Simulation summary

The Asᵢ defect in 4H-CSi (4H polytype, neutral, 1 unpaired electron(s)) was studied in GGA-PBEsol (remark: from a small supercell, whose images affect the defect strongly), where its distance from As to Si (the 2 nearest Si) equals 2.19 Å, its distance from As to Si (the 3rd nearest Si) equals 2.20 Å and its distance from As to Si (the 4th nearest Si) equals 2.22 Å.